First-principles data

Task: estimate the r2SCAN+U result for delta-UO3.
Answer: magnetic moment 0.00 μB per atom